Computed values

With DD-r²SCANH, we obtain for InMoO4F (C2/m) a theoretical energy gap of 7.38 eV.